{"formula": "Lu2CuN3", "sg": "Immm", "case": "on the lattice of La2CuN3", "xc": "r²SCAN", "calculated bandgap [eV]": 0.00}
{"formula": "ZrNbPd12Sb2", "sg": "I4/mmm", "case": "+1.6% uniaxial strain along [100]", "xc": "r2SCAN+SOC", "density of states N(E) averaged over approximately E_F ± 0.4 eV [states/eV per atom]": 0.459}
{"formula": "CoInF6", "sg": "R-3", "xc": "PBEsol+SOC", "net magnetization [μB per atom]": 0.50}
{"formula": "BGa3Al3Sb7", "sg": "R3m", "xc": "PBEsol", "enthalpy of formation [eV/atom]": 0.04}
{"formula": "CH6F6N3As", "sg": "R-3m", "case": "under 6 GPa", "xc": "rVV10", "volume per atom [Å³/atom]": 8.1}
{"formula": "Li2MgNi3H9", "sg": "P-3m1", "case": "+1.5% biaxial strain in the (0001) plane", "xc": "PET-OMat-S (machine-learned potential)", "volume per atom [Å³/atom]": 7.1}
{"formula": "Au5VAs", "sg": "P4/mmm", "xc": "r²SCAN", "remark": "not the ground state", "volume per atom [Å³/atom]": 18.5}
{"formula": "HgCd2SSe2", "sg": "Cm", "xc": "SCAN", "remark": "doubtful: it includes the strain energy of another functional's geometry", "enthalpy of formation [eV/atom]": -0.56}